Q: What does SOGGA give for Ir3Rh3Co10 intermetallic [C2] (remark: doubtful: it includes the strain energy of another functional's geometry)?
A: The energy of mixing ΔE_mix (reference states: Rh3Co5 and Ir3Co5, both in space group I-4m2) is 1.849 meV atom⁻¹.